First-principles data

ScPt3(100)/Y2BiO2(001)
functional: r²SCAN+rVV10
work of separation: 3.76 J/m²
shortest distance across: 3.04 Å
contact potential: 1.18 eV

Li(110)/Y3Ge5(001)
functional: r²SCAN+rVV10
work of separation: 2.03 J/m²
shortest distance across: 2.51 Å
contact potential: -1.08 eV

Pt3Si(110)/CuBS2(101)
functional: r²SCAN+rVV10
remark: this method failed a lab check: work of separation
work of separation: 1.72 J/m²

Al(111)/Y6WO12(10-11)
functional: r²SCAN+rVV10
shortest distance across: 1.78 Å
interface dipole: 1.07 eV